Calculated properties

vdW-DF3-opt1 gives GeSe$_{2}$ in P6$_{3}$/mmc, No. 194 a density of states within about 0.2 eV of the Fermi level of 0.510 states/eV per atom and an energy relative to the P41212 structure of 182.7 meV/atom.

SCAN predicts that Sc3S2 in R-3m has a density of states within about 0.2 eV of the Fermi level of 0.845 states/eV per atom.

DFT (LDA) gives Rb$_{2}$N$_{2}$F in C2/m, No. 12 a density of states within about 0.2 eV of the Fermi level of 0.436 states/eV per atom.

PBEsol+SOC predicts that Co$_{3}$CuInBi in P3m1, No. 156 has a density of states within about 0.2 eV of the Fermi level of 0.830 states/eV per atom, a largest spin moment on one atom of 0.541 μB and a largest orbital moment on one atom, in size of 0.045 μB.

DFT (LDA) predicts that B2 CaCd has a density of states within about 0.2 eV of the Fermi level of 0.603 states/eV per atom, a mean Fermi velocity of 7.115 10⁵ m/s and an energy relative to the Pnma structure of -63.88 meV/atom.

DFT (LDA) predicts that Hf$_{3}$Mo$_{2}$C$_{2}$N$_{3}$ in R3m, No. 160 has a density of states within about 0.2 eV of the Fermi level of 0.375 states/eV per atom.

DFT (r2SCAN) predicts that Hf$_{4}$S in Pm-3m, No. 221 has a density of states within about 0.2 eV of the Fermi level of 0.555 states/eV per atom, a shear modulus (Hill average) of 78.59 GPa, a Young's modulus (Hill average) of 197.7 GPa, an elastic constant C11 of 290.1 GPa, an elastic constant C12 of 58.88 GPa and an elastic constant C44 of 60.42 GPa.

DFT (LDA) predicts that tetragonal YSi$_{2}$ (+0.5% biaxial strain in the (110) plane) has a density of states within about 0.2 eV of the Fermi level of 0.388 states/eV per atom, an energy relative to the unstrained cell of 0.510 meV/atom and a mean in-plane stress, positive in tension of 0.982 GPa.

LDA (VWN) gives UFe2Si2 in I4/mmm (+1.5% biaxial strain in the (001) plane) a density of states within about 0.2 eV of the Fermi level of 0.891 states/eV per atom and a largest spin moment on one atom of 0.001 μB.

BLYP predicts that TaNb$_{2}$W$_{4}$Ru in R-3m, No. 166 has a density of states within about 0.2 eV of the Fermi level of 0.639 states/eV per atom.

DFT (LDA) predicts that CeGd$_{2}$In$_{3}$ in P4/mmm, No. 123 has a density of states within about 0.2 eV of the Fermi level of 1.826 states/eV per atom, a spin polarisation near the Fermi level of 27.20 % and a largest spin moment on one atom of 7.080 μB.

DFT-PBEsol gives Ba$_{2}$Sr$_{2}$Zn in I4/mmm, No. 139 (+0.75% uniaxial strain along [100]) a density of states within about 0.2 eV of the Fermi level of 1.158 states/eV per atom, an energy relative to the unstrained cell of 0.118 meV/atom and a uniaxial stress, positive in tension of 0.196 GPa.

revTPSS predicts that Ti3WAl2 in P4/mmm has a density of states within about 0.2 eV of the Fermi level of 0.655 states/eV per atom.

AM05 predicts that MnFe$_{2}$Co$_{2}$ in Fmm2, No. 42 (+3.38% shear strain between [010] and [001]) has a density of states within about 0.2 eV of the Fermi level of 1.367 states/eV per atom, a spin polarisation near the Fermi level of -9.01 % and a largest spin moment on one atom of 2.520 μB.

DFT (r2SCAN) predicts that UFeS3 in #63 (+2.4% uniaxial deformation along [001]) (remark: doubtful: it relaxed to a cell whose proportions differ from the given one's by over 8%) has a density of states within about 0.2 eV of the Fermi level of 0.183 states/eV per atom, a spin polarisation near the Fermi level of 40.93 %, a largest spin moment on one atom of 3.439 μB, an energy relative to the unstrained cell of 2.225 meV/atom and a uniaxial stress, positive in tension of 2.467 GPa.

hybrid DFT (HSE06) gives FePdS$_{2}$ in P-6m2, No. 187 (-2% uniaxial strain along [0001]) a density of states within about 0.2 eV of the Fermi level of 0.302 states/eV per atom, a spin polarisation near the Fermi level of 45.49 % and a largest spin moment on one atom of 2.684 μB.

TPSS gives RuCu$_{3}$Ga$_{5}$ in I-4m2, No. 119 (at 5 GPa) (remark: doubtful) a density of states within about 0.2 eV of the Fermi level of 0.423 states/eV per atom.

DFT (LDA) gives CaPdP in P6$_{3}$/mmc, No. 194 a density of states within about 0.2 eV of the Fermi level of 0.619 states/eV per atom.

DFT-PBEsol gives TiMoPtSi$_{3}$ in Amm2, No. 38 a density of states within about 0.2 eV of the Fermi level of 0.576 states/eV per atom.

DFT-PBEsol predicts that ordered La$_{2}$In$_{0.5}$Ga$_{0.5}$N in P-6m2, No. 187 (on the lattice of Sc4InGaN2) has a density of states within about 0.2 eV of the Fermi level of 0.742 states/eV per atom, a shear modulus (Hill average) of 17.56 GPa, a Young's modulus (Hill average) of 51.19 GPa, an elastic constant C11 of 203.7 GPa, an elastic constant C12 of 188.6 GPa and an elastic constant C13 of 238.7 GPa.

DFT (r2SCAN) predicts that Ti$_{2}$Nb$_{3}$Ru$_{5}$ in P4/mmm, No. 123 (at 10 GPa) has a density of states within about 0.2 eV of the Fermi level of 0.837 states/eV per atom.

DFT-PBEsol gives Ce$_{2}$CoNiN in P4/mmm, No. 123 a density of states within about 0.2 eV of the Fermi level of 2.023 states/eV per atom, a spin polarisation near the Fermi level of 8.65 %, a shear modulus (Hill average) of 28.79 GPa, a Young's modulus (Hill average) of 80.21 GPa, an elastic constant C11 of 189.7 GPa and an elastic constant C12 of 73.17 GPa.

WC gives VMoPtNi in Pmmm a density of states within about 0.2 eV of the Fermi level of 0.922 states/eV per atom and a mean Fermi velocity of 3.190 10⁵ m/s.

HISS gives Sr$_{6}$IrO in P-31m, No. 162 a density of states within about 0.2 eV of the Fermi level of 0.561 states/eV per atom.